First-principles data

Crystal, Space group, Functional, Magnetic moment per atom [μB per atom]
MgHf5Co6, Immm, r²SCAN, 0.35